Simulation summary

We ran r2SCAN meta-GGA on Sr2AlIrS5 (No. 29) and found that its net magnetization is 0.00 μ_B/atom. When La2NiO5 (No. 12) is calculated with r2SCAN+U, the net magnetization is 0.00 μ_B/atom.